amorphous In-Ga-Zn oxide (In:Ga:Zn = 3:1:1), O atom (bonded to 3 In and 1 Zn at 2.03 to 2.27 Å), defect-free, quenched sample 3; LAK on r2SCAN geometries (remark: such values missed their lab check; a learned potential made the glass); ¹⁷O C_Q 3.03 MHz
amorphous In-Ga-Zn-O (In:Ga:Zn = 1:3:2), O atom (of a hydroxyl; neighbours Ga at 1.94 Å (which has 5 O), Ga at 2.00 Å (5 O); H at 0.971 Å; 0.97 Å from the defect) at an O vacancy holding two H (charge +2; as one H on metal and a hydroxyl; the missing O was bonded to 1 In, 1 Ga and 2 Zn; nearest metals Ga at 1.7 Å, Zn at 2.1 Å, Zn at 2.3 Å, In at 2.8 Å and Ga at 3.5 Å); HSE06 on r2SCAN geometries (remark: such values missed their lab check; a learned potential made the glass); ¹⁷O C_Q 7.70 MHz; electric-field-gradient (EFG) asymmetry η 0.61
amorphous In-Ga-Zn-O (In:Ga:Zn = 2:3:1), O atom (bonded to 1 In, 1 Ga and 1 Zn at 1.80 to 2.16 Å), quenched sample no. 1, free of defects; r2SCAN with semicore states (remark: such values missed their lab check; a learned potential made the glass); ¹⁷O C_Q 4.20 MHz
amorphous InZnO_x (In/Zn = 2/1), O atom (bonded to 3 In and 1 Zn at 1.98 to 2.22 Å), quenched sample no. 2, free of defects; HSE06 on r2SCAN geometries (remark: such values missed their lab check; a learned potential made the glass); ¹⁷O C_Q -1.86 MHz